formula & space group & method & result \\
\hline
orthorhombic LaLuO₃ & Pnma & r2SCAN+rVV10 & crystal density 8.25 g/cm3; signed distance to the hull of all other phases (positive above) -16 meV/atom; cohesive energy per atom 7.28 eV atom⁻¹ \\
hexagonal ScIr₆Si₄ & P6̄m2 & r2SCAN meta-GGA & crystal density 13.75 g/cm3; signed distance to the hull of all other phases (positive above) 8 meV/atom; cohesive energy per atom 6.81 eV atom⁻¹; DOS at E_F 0.27 per eV per atom \\